{"compound": "MgAlBO4", "space_group": "Pnma", "system": "(121) surface, ending in O (out of Mg2BO3) over half a plane of O, 3 O, Mg2BO2 (out of Mg2BO3) and Al4B2O2, from the bulk band edges", "method": "r²SCAN", "ionisation energy [eV]": 8.2}
{"compound": "AgInTeS (110) surface", "space_group": "No. 9", "system": "Te termination above In, from the bulk band edges", "method": "r2SCAN+rVV10", "ionisation energy [eV]": 5.4}
{"compound": "Rb₂Nb₆VCl₁₈ (rubidium niobium vanadium chloride)", "space_group": "No. 148", "system": "(101̄1) face, Cl termination above 2 Cl, from the bulk band edges", "method": "HSE", "ionisation energy [eV]": 5.3}
{"compound": "RbH2PO2", "space_group": "Pnma", "system": "(100) surface, ending in H over RbPO2, from the bulk band edges", "method": "r²SCAN", "ionisation energy [eV]": 6.1}
{"compound": "Na3CoO3", "space_group": "P-1", "system": "(001) surface, ending in Na over O, from the bulk band edges", "method": "r2SCAN+U", "ionisation energy [eV]": 4.6}
{"compound": "MgPdO₃ (magnesium palladium oxide)", "space_group": "No. 161", "system": "(101̄1) face, O termination above Mg, O and Pd, from the bulk band edges", "method": "r²SCAN", "ionisation energy [eV]": 6.3}
{"compound": "barium copper sulfide fluoride (BaCuSF)", "space_group": "No. 129", "system": "(102) face, CuF termination above Ba, from the bulk band edges", "method": "r²SCAN", "ionisation energy [eV]": 3.2}
{"compound": "SrCu2(BO3)2", "space_group": "I-42m", "system": "(103) surface, ending in O over Cu, from the bulk band edges", "method": "HSE", "ionisation energy [eV]": 5.8}
{"compound": "MoTe₂O₇ (010) surface", "space_group": "No. 14", "system": "O termination above O, Te, O and MoO, from the bulk band edges", "method": "HSE", "ionisation energy [eV]": 8.6}
{"compound": "CsTh₂(PO₄)₃ (201̄) surface", "space_group": "No. 15", "system": "O termination above O and O, from the bulk band edges", "method": "r²SCAN", "ionisation energy [eV]": 7.2}
{"compound": "MnSb2O6", "space_group": "P-31m", "system": "(10-12) surface, ending in O over Sb, from the bulk band edges", "method": "HSE", "ionisation energy [eV]": 7.9}
{"compound": "CdIn₄As₄Se (112̄0) surface", "space_group": "No. 160", "system": "CdIn₄As₄Se termination above CdIn₄As₄Se, from the bulk band edges", "method": "r2SCAN+rVV10", "ionisation energy [eV]": 5.1}